Relaxed structures from a DFT study of Cl substituting for Sc at the coincidence interface of Al3Sc(111) with N-terminated wurtzite AlN(000-1)

They can include metastable forms and reference structures, such as a clean host or a free molecule. Learned potentials proposed many of the starting structures, and made any amorphous part.

A slab (Al133ClN52Sc26, net moment 6.4 μB), relaxed in r2SCAN with the first 42 atoms held:
212
Lattice="11.5584 0 0 -5.7792 10.0099 0 0 0 37.7" pbc="T T F"
N 8.093 0.797 13.529
N -0.288 1.554 13.53
Al 9.463 2.091 13.466
N 9.018 3.924 13.533
N 5.02 0.044 13.587
N 2.839 2.342 13.647
N 5.932 3.157 13.574
N 0.586 4.606 13.583
N 3.678 5.422 13.57
N 6.767 6.238 13.65
N -1.651 6.96 13.588
N 1.432 7.695 13.643
N 4.521 8.515 13.576
N -3.883 9.276 13.588
Al 3.24 0.523 14.183
Al 6.345 1.363 14.18
Al 1.031 2.829 14.208
Al 4.173 3.673 14.19
Al 7.252 4.425 14.202
Al -1.172 5.153 14.186
Al 1.919 5.875 14.188
Al 4.947 6.727 14.184
Al -3.413 7.491 14.183
Al -0.34 8.261 14.179
Al 2.761 9.023 14.195
Al 5.872 9.765 14.184
Al -2.12 7.066 16.731
Al -3.563 9.593 16.725
Al -0.656 9.577 16.728
Al 6.552 2.018 16.8
Al 0.74 2.106 16.828
Sc 3.612 2.074 16.824
Al 5.075 4.538 16.765
Al 7.989 4.525 16.83
Al -0.712 4.599 16.801
Al 2.209 4.629 16.763
Sc 6.587 7.032 16.822
Sc 0.801 7.121 16.827
Al 3.72 7.064 16.758
Al 2.271 9.589 16.826
Al 5.16 9.605 16.795
Sc 9.444 2.069 16.915
N 3.24 0.55 6.542
N 4.124 3.631 6.534
N 1.892 5.927 6.54
N 5.008 6.716 6.501
N -3.433 7.481 6.542
N -0.328 8.248 6.52
N 6.351 1.312 6.553
N 0.998 2.846 6.59
N 7.237 4.399 6.554
N -1.214 5.17 6.565
N 2.786 9.017 6.559
N 5.895 9.795 6.616
Al 5.07 0.016 6.835
N 9.461 2.09 6.814
Al 0.518 4.604 6.849
Al -1.601 6.952 6.843
Al 4.616 8.488 6.845
Al 8.087 0.833 6.873
Al -0.296 1.562 6.859
Al 2.733 2.362 6.863
Al 5.918 3.054 6.857
Al 9.06 3.909 6.875
Al 3.721 5.473 6.853
Al 6.728 6.217 6.851
Al 1.393 7.744 6.859
Al -3.929 9.295 6.878
N 4.982 0.037 8.81
Al 9.452 2.083 8.833
N 2.843 2.329 8.798
N 5.895 3.166 8.797
N 0.59 4.684 8.816
N 3.657 5.402 8.799
N 6.806 6.215 8.793
N -1.682 6.985 8.814
N 1.465 7.715 8.797
N 4.523 8.494 8.816
N -3.842 9.263 8.815
N 8.104 0.757 8.889
N 8.976 3.917 8.889
N -0.308 1.581 8.966
Al 6.318 1.326 9.183
Al 1.042 2.874 9.185
Al -1.202 5.192 9.195
Al 5 6.709 9.203
Al -0.334 8.254 9.205
Al 5.893 9.766 9.172
Al 3.244 0.541 9.296
Al 4.126 3.63 9.287
Al 7.218 4.434 9.29
Al 1.899 5.936 9.291
Al -3.424 7.479 9.295
Al 2.779 8.988 9.296
N 6.309 1.343 11.149
N 3.227 0.55 11.217
N 1.07 2.87 11.162
N 4.128 3.632 11.204
N 7.208 4.443 11.202
N -1.182 5.19 11.159
N 1.904 5.939 11.21
N 5.007 6.704 11.169
N -3.436 7.474 11.218
N -0.317 8.253 11.18
N 2.762 8.981 11.209
N 5.908 9.738 11.151
Al 8.073 0.78 11.544
Al -0.274 1.557 11.459
N 9.448 2.096 11.456
Al 5.014 0.041 11.64
Al 9.009 3.947 11.551
Al 0.578 4.636 11.643
Al -1.644 6.965 11.643
Al 4.556 8.501 11.639
Al 2.809 2.349 11.678
Al 5.908 3.131 11.656
Al 3.682 5.429 11.652
Al 6.768 6.224 11.681
Al 1.436 7.714 11.678
Al -3.891 9.273 11.657
Sc 0.805 0.428 19.221
Al 3.676 0.388 19.168
Sc 6.567 0.366 19.223
Al 9.471 0.384 19.203
Al -0.663 2.932 19.204
Al 2.206 2.934 19.17
Al 5.119 2.895 19.151
Al 7.976 2.897 19.206
Sc -2.148 5.42 19.223
Al 0.766 5.409 19.151
Sc 3.669 5.41 19.224
Al 6.543 5.381 19.174
Al -3.549 7.925 19.17
Al -0.684 7.912 19.167
Al 2.255 7.909 19.171
Al 5.121 7.922 19.152
Sc 0.782 3.751 21.547
Sc -2.107 8.746 21.546
Al -0.655 1.237 21.567
Al 2.222 1.24 21.556
Al 5.114 1.231 21.553
Al 8.003 1.23 21.571
Al -2.115 3.747 21.57
Al 3.666 3.747 21.557
Sc 6.547 3.732 21.56
Al -3.562 6.242 21.562
Al -0.671 6.244 21.556
Al 2.234 6.242 21.561
Al 5.114 6.239 21.564
Al -4.996 8.746 21.557
Al 0.785 8.739 21.557
Sc 3.676 8.74 21.553
Al 0.779 2.068 23.916
Sc 3.667 2.076 23.911
Al 6.563 2.079 23.938
Sc 9.454 2.073 23.94
Al -0.658 4.569 23.927
Al 2.232 4.582 23.921
Al 5.113 4.579 23.93
Al 7.998 4.571 23.926
Al -2.109 7.074 23.911
Sc 0.788 7.076 23.923
Al 3.673 7.074 23.927
Sc 6.558 7.073 23.944
Al -3.561 9.578 23.903
Al -0.653 9.585 23.912
Al 2.235 9.577 23.94
Al 5.119 9.579 23.918
Al 3.671 0.383 26.234
Sc 0.78 0.39 26.279
Sc 6.575 0.415 26.284
Al 9.461 0.408 26.32
Al -0.686 2.896 26.321
Al 2.234 2.894 26.283
Al 5.131 2.936 26.275
Al 7.998 2.922 26.327
Sc -2.104 5.405 26.253
Al 0.784 5.419 26.289
Sc 3.659 5.421 26.313
Al 6.562 5.384 26.325
Al -3.544 7.893 26.292
Al -0.648 7.914 26.266
Al 2.224 7.91 26.314
Al 5.106 7.91 26.305
Al 5.005 1.314 28.45
Al 2.227 1.193 28.645
Sc 0.796 3.716 28.587
Al -0.633 6.282 28.606
Al 0.811 8.609 28.623
Sc -2.054 8.776 28.618
Al 8.183 1.351 28.677
Al 3.658 3.758 28.69
Al -3.529 6.202 28.65
Al 5.102 6.218 28.685
Al -4.965 8.722 28.663
Sc 3.676 8.744 28.675
Al -0.642 1.232 28.837
Sc 6.526 3.713 28.823
Al -2.056 3.773 28.806
Al 2.202 6.236 28.881
Al 6.461 0.473 30.466
Sc 3.892 1.924 30.941
Al -0.302 4.993 30.928
Al -2.12 6.873 30.92
Al 0.977 1.898 31.004
Sc 6.584 6.934 31
Al -3.573 9.464 31.046
Al 5.312 9.502 30.974
Al 2.255 4.322 31.089
Al 4.855 4.672 31.153
Al 3.658 7.103 31.184
Cl 2.296 7.64 32.786

A slab (Al133ClN52Sc26, net moment 6.4 μB), relaxed in r2SCAN with the first 42 atoms held:
212
Lattice="11.5584 0 0 -5.7792 10.0099 0 0 0 37.7" pbc="T T F"
N 8.093 0.797 13.529
N -0.288 1.554 13.53
Al 9.463 2.091 13.466
N 9.018 3.924 13.533
N 5.02 0.044 13.587
N 2.839 2.342 13.647
N 5.932 3.157 13.574
N 0.586 4.606 13.583
N 3.678 5.422 13.57
N 6.767 6.238 13.65
N -1.651 6.96 13.588
N 1.432 7.695 13.643
N 4.521 8.515 13.576
N -3.883 9.276 13.588
Al 3.24 0.523 14.183
Al 6.345 1.363 14.18
Al 1.031 2.829 14.208
Al 4.173 3.673 14.19
Al 7.252 4.425 14.202
Al -1.172 5.153 14.186
Al 1.919 5.875 14.188
Al 4.947 6.727 14.184
Al -3.413 7.491 14.183
Al -0.34 8.261 14.179
Al 2.761 9.023 14.195
Al 5.872 9.765 14.184
Al -2.12 7.066 16.731
Al -3.563 9.593 16.725
Al -0.656 9.577 16.728
Al 6.552 2.018 16.8
Al 0.74 2.106 16.828
Sc 3.612 2.074 16.824
Al 5.075 4.538 16.765
Al 7.989 4.525 16.83
Al -0.712 4.599 16.801
Al 2.209 4.629 16.763
Sc 6.587 7.032 16.822
Sc 0.801 7.121 16.827
Al 3.72 7.064 16.758
Al 2.271 9.589 16.826
Al 5.16 9.605 16.795
Sc 9.444 2.069 16.915
N 3.24 0.551 6.541
N 4.124 3.631 6.534
N 1.892 5.927 6.54
N 5.008 6.716 6.501
N -3.433 7.481 6.542
N -0.328 8.248 6.52
N 6.351 1.312 6.553
N 0.997 2.846 6.589
N 7.237 4.399 6.554
N -1.214 5.17 6.566
N 2.786 9.017 6.559
N 5.895 9.795 6.614
Al 5.07 0.016 6.835
N 9.461 2.09 6.814
Al 0.518 4.604 6.849
Al -1.601 6.952 6.842
Al 4.616 8.488 6.844
Al 8.087 0.833 6.873
Al -0.296 1.562 6.859
Al 2.733 2.363 6.863
Al 5.918 3.053 6.857
Al 9.06 3.909 6.875
Al 3.72 5.473 6.853
Al 6.728 6.217 6.851
Al 1.393 7.744 6.859
Al -3.929 9.295 6.877
N 4.981 0.037 8.81
Al 9.452 2.083 8.832
N 2.842 2.329 8.798
N 5.895 3.166 8.797
N 0.59 4.684 8.816
N 3.657 5.402 8.799
N 6.806 6.215 8.793
N -1.682 6.985 8.814
N 1.465 7.715 8.797
N 4.523 8.494 8.816
N -3.842 9.263 8.815
N 8.104 0.757 8.889
N 8.976 3.917 8.888
N -0.307 1.581 8.965
Al 6.319 1.326 9.183
Al 1.042 2.874 9.186
Al -1.202 5.192 9.195
Al 5 6.709 9.203
Al -0.334 8.254 9.205
Al 5.893 9.767 9.172
Al 3.244 0.541 9.295
Al 4.125 3.63 9.287
Al 7.218 4.434 9.29
Al 1.899 5.936 9.291
Al -3.424 7.479 9.295
Al 2.779 8.988 9.296
N 6.309 1.343 11.149
N 3.227 0.55 11.217
N 1.07 2.87 11.162
N 4.128 3.632 11.203
N 7.208 4.443 11.202
N -1.182 5.19 11.159
N 1.904 5.939 11.21
N 5.007 6.704 11.169
N -3.436 7.475 11.218
N -0.318 8.253 11.18
N 2.762 8.981 11.209
N 5.908 9.738 11.151
Al 8.073 0.78 11.544
Al -0.273 1.557 11.46
N 9.448 2.096 11.456
Al 5.015 0.04 11.64
Al 9.009 3.947 11.551
Al 0.578 4.636 11.643
Al -1.644 6.965 11.643
Al 4.556 8.501 11.639
Al 2.809 2.349 11.678
Al 5.908 3.131 11.656
Al 3.682 5.429 11.652
Al 6.768 6.224 11.681
Al 1.436 7.714 11.678
Al -3.891 9.273 11.657
Sc 0.805 0.428 19.222
Al 3.675 0.388 19.169
Sc 6.567 0.368 19.219
Al 9.471 0.385 19.201
Al -0.662 2.932 19.205
Al 2.207 2.934 19.171
Al 5.117 2.895 19.153
Al 7.975 2.897 19.204
Sc -2.149 5.419 19.224
Al 0.766 5.408 19.151
Sc 3.67 5.409 19.224
Al 6.542 5.382 19.173
Al -3.547 7.926 19.171
Al -0.684 7.912 19.168
Al 2.255 7.908 19.169
Al 5.121 7.924 19.15
Sc 0.78 3.753 21.549
Sc 3.675 8.74 21.549
Al -0.654 1.238 21.567
Al 2.223 1.242 21.56
Al 5.11 1.234 21.551
Al 8.004 1.232 21.565
Al -2.115 3.75 21.572
Al 3.666 3.745 21.558
Sc 6.548 3.732 21.556
Al -3.562 6.242 21.565
Al -0.672 6.244 21.552
Al 2.233 6.241 21.554
Al 5.117 6.239 21.564
Al -4.995 8.748 21.561
Sc -2.107 8.745 21.555
Al 0.783 8.741 21.551
Al 0.777 2.072 23.919
Sc 3.667 2.075 23.925
Al 6.561 2.081 23.935
Sc 9.452 2.073 23.937
Al -0.664 4.574 23.933
Al 2.23 4.581 23.916
Al 5.114 4.58 23.921
Al 8.003 4.576 23.931
Al -2.115 7.072 23.921
Sc 0.782 7.079 23.906
Al 3.679 7.069 23.91
Al -3.561 9.578 23.914
Al -0.663 9.583 23.917
Al 2.23 9.582 23.923
Al 5.119 9.579 23.917
Sc 6.564 7.074 23.953
Sc 0.774 0.403 26.268
Al 3.656 0.375 26.267
Sc 6.568 0.417 26.266
Al 9.462 0.42 26.301
Al -0.688 2.902 26.325
Al 2.228 2.904 26.288
Al 5.125 2.935 26.282
Al 8.004 2.926 26.324
Sc -2.106 5.407 26.282
Al 0.785 5.431 26.28
Sc 3.679 5.416 26.284
Al 6.567 5.388 26.335
Al -3.549 7.901 26.337
Al -0.682 7.912 26.258
Al 2.238 7.906 26.254
Al 5.119 7.912 26.305
Al 4.986 1.299 28.477
Al 0.772 8.628 28.469
Sc 0.797 3.754 28.605
Al -0.646 6.24 28.621
Sc 3.629 8.762 28.624
Al 2.21 1.222 28.67
Al 8.173 1.356 28.667
Al 3.667 3.791 28.694
Al 2.267 6.249 28.679
Al 7.966 6.218 28.723
Al -4.987 8.701 28.683
Al -0.655 1.22 28.798
Sc 6.53 3.68 28.759
Al -2.091 3.781 28.831
Al 5.159 6.257 28.778
Sc -2.057 8.743 28.755
Al 6.438 0.36 30.457
Sc 0.75 7.283 30.933
Al 5.239 9.421 30.894
Al 0.909 2.035 31.028
Sc 3.846 2.018 30.958
Al -0.479 4.694 31.006
Al 4.964 4.659 31.042
Al -2.277 6.804 31.028
Al 3.722 7.046 30.972
Al -3.667 9.604 30.992
Al 2.268 4.651 31.13
Cl -3.502 6.7 32.814

A slab (Al133ClN52Sc26, net moment 7.3 μB), relaxed in r2SCAN with the first 42 atoms held:
212
Lattice="11.5584 0 0 -5.7792 10.0099 0 0 0 37.7" pbc="T T F"
N 8.093 0.797 13.529
N -0.288 1.554 13.53
Al 9.463 2.091 13.466
N 9.018 3.924 13.533
N 5.02 0.044 13.587
N 2.839 2.342 13.647
N 5.932 3.157 13.574
N 0.586 4.606 13.583
N 3.678 5.422 13.57
N 6.767 6.238 13.65
N -1.651 6.96 13.588
N 1.432 7.695 13.643
N 4.521 8.515 13.576
N -3.883 9.276 13.588
Al 3.24 0.523 14.183
Al 6.345 1.363 14.18
Al 1.031 2.829 14.208
Al 4.173 3.673 14.19
Al 7.252 4.425 14.202
Al -1.172 5.153 14.186
Al 1.919 5.875 14.188
Al 4.947 6.727 14.184
Al -3.413 7.491 14.183
Al -0.34 8.261 14.179
Al 2.761 9.023 14.195
Al 5.872 9.765 14.184
Al -2.12 7.066 16.731
Al -3.563 9.593 16.725
Al -0.656 9.577 16.728
Al 6.552 2.018 16.8
Al 0.74 2.106 16.828
Sc 3.612 2.074 16.824
Al 5.075 4.538 16.765
Al 7.989 4.525 16.83
Al -0.712 4.599 16.801
Al 2.209 4.629 16.763
Sc 6.587 7.032 16.822
Sc 0.801 7.121 16.827
Al 3.72 7.064 16.758
Al 2.271 9.589 16.826
Al 5.16 9.605 16.795
Sc 9.444 2.069 16.915
Cl -0.924 9.925 3.974
Al 5.024 0.058 6.144
N 3.229 0.556 6.518
N 4.114 3.63 6.536
N -1.222 5.172 6.547
N 1.883 5.929 6.54
N 4.997 6.717 6.504
N -3.446 7.486 6.541
N -0.335 8.256 6.522
N 6.342 1.312 6.552
N 7.231 4.4 6.558
N 2.784 9.021 6.558
N 0.986 2.844 6.704
N 5.886 9.802 6.737
N 9.456 2.091 6.838
Al 6.718 6.215 6.849
Al 8.098 0.818 6.894
Al -0.313 1.567 6.884
Al 2.737 2.353 6.876
Al 5.905 3.078 6.874
Al 9.052 3.916 6.875
Al 0.505 4.616 6.859
Al 3.712 5.47 6.855
Al -1.647 6.921 6.864
Al 1.439 7.743 6.881
Al 4.597 8.485 6.858
Al -3.917 9.303 6.89
N 2.857 2.326 8.805
N 5.897 3.153 8.801
N 0.582 4.71 8.82
N 3.651 5.399 8.803
N 6.801 6.219 8.794
N -1.672 7 8.805
N 1.436 7.72 8.797
N 4.494 8.476 8.827
N -3.831 9.255 8.82
N 5.003 0.02 8.912
N 8.085 0.764 8.883
Al 9.428 2.099 8.862
N 8.972 3.933 8.889
N -0.339 1.59 9.074
Al 1.048 2.89 9.124
Al 5.888 9.749 9.107
Al 6.305 1.315 9.206
Al -1.204 5.199 9.206
Al 4.993 6.704 9.213
Al 3.253 0.535 9.277
Al 4.124 3.626 9.295
Al 7.214 4.437 9.289
Al 1.895 5.939 9.298
Al -3.426 7.482 9.302
Al -0.339 8.259 9.265
Al 2.761 8.993 9.296
N 1.075 2.885 11.139
N 5.904 9.723 11.127
N 3.218 0.551 11.216
N 6.308 1.348 11.167
N 4.128 3.633 11.207
N 7.202 4.446 11.201
N -1.188 5.193 11.162
N 1.904 5.945 11.212
N 5.003 6.702 11.174
N -3.435 7.472 11.22
N -0.32 8.242 11.211
N 2.752 8.985 11.208
Al -0.294 1.563 11.273
N 9.428 2.101 11.443
Al 5.004 0.044 11.631
Al 8.065 0.78 11.561
Al 9.001 3.951 11.556
Al 0.577 4.632 11.639
Al 4.555 8.506 11.631
Al -3.903 9.278 11.648
Al 2.797 2.35 11.668
Al 5.905 3.134 11.662
Al 3.68 5.428 11.654
Al 6.764 6.226 11.682
Al -1.651 6.961 11.66
Al 1.437 7.713 11.694
Al 5.119 7.925 19.149
Sc 0.803 0.429 19.222
Al 3.674 0.388 19.169
Sc 6.567 0.368 19.219
Al 9.47 0.385 19.203
Al -0.663 2.932 19.207
Al 2.205 2.934 19.172
Al 5.117 2.895 19.152
Al 7.973 2.898 19.205
Sc -2.15 5.42 19.225
Al 0.765 5.408 19.152
Sc 3.669 5.409 19.225
Al 6.542 5.382 19.173
Al -3.548 7.927 19.17
Al -0.684 7.912 19.168
Al 2.254 7.908 19.17
Al 5.11 1.234 21.55
Al -0.656 1.239 21.568
Al 2.222 1.243 21.559
Al 8.003 1.233 21.565
Al -2.116 3.749 21.571
Al 3.663 3.745 21.559
Sc 6.545 3.733 21.557
Sc 0.779 3.754 21.554
Al -3.562 6.242 21.565
Al -0.673 6.244 21.554
Al 2.232 6.241 21.557
Al 5.116 6.239 21.566
Al -4.996 8.748 21.561
Sc -2.109 8.745 21.55
Al 0.782 8.741 21.551
Sc 3.674 8.739 21.551
Al 0.776 2.075 23.923
Sc 3.666 2.077 23.922
Al 6.561 2.084 23.932
Sc 9.453 2.075 23.938
Al -0.664 4.571 23.937
Al 2.227 4.579 23.924
Al 5.112 4.58 23.925
Al 8.004 4.575 23.93
Al -2.115 7.07 23.916
Sc 0.781 7.076 23.911
Al 3.678 7.069 23.914
Al -3.563 9.579 23.909
Al -0.661 9.585 23.908
Al 2.23 9.583 23.922
Al 5.118 9.58 23.918
Sc 6.561 7.072 23.951
Al 3.658 0.388 26.249
Al -0.676 7.912 26.247
Sc 0.776 0.404 26.272
Sc 6.568 0.421 26.257
Al 9.464 0.42 26.302
Al -0.686 2.9 26.339
Al 2.225 2.903 26.298
Al 5.122 2.936 26.284
Al 8.003 2.926 26.323
Sc -2.106 5.406 26.284
Al 0.787 5.418 26.285
Sc 3.676 5.418 26.295
Al 6.567 5.385 26.333
Al -3.551 7.899 26.317
Al 2.239 7.909 26.258
Al 5.115 7.913 26.304
Al 4.994 1.301 28.474
Al 0.779 8.653 28.467
Sc 0.792 3.743 28.645
Al -0.637 6.267 28.626
Sc 3.632 8.759 28.629
Al 2.214 1.205 28.68
Al 8.177 1.357 28.663
Al 3.668 3.79 28.702
Al -3.588 6.226 28.743
Al 2.26 6.249 28.692
Al -4.98 8.705 28.661
Sc -2.054 8.762 28.659
Al -0.652 1.204 28.833
Sc 6.533 3.681 28.767
Al -2.091 3.775 28.823
Al 5.164 6.257 28.79
Al 6.453 0.386 30.468
Al -2.135 6.928 30.893
Sc 0.781 7.316 30.941
Al 5.275 9.349 30.913
Al 0.935 1.971 31.049
Sc 3.847 2.007 30.956
Al -0.51 4.754 31.012
Al 3.722 7.034 30.976
Al -3.657 9.484 31.004
Al 4.948 4.646 31.056
Al 2.25 4.634 31.151
